DFT results

- TaNb3Pt in Cmmm: DFT (LDA) (remark: doubtful: it includes the strain energy of another functional's geometry) energy of mixing from Ta4Pt and Nb4Pt in the Fmmm structure 1.036 meV/atom
- orthorhombic Ta3Nb5Pt2 in Amm2: DFT (LDA) (remark: doubtful: it includes the strain energy of another functional's geometry) energy of mixing from Ta4Pt and Nb4Pt in the Fmmm structure 1.435 meV/atom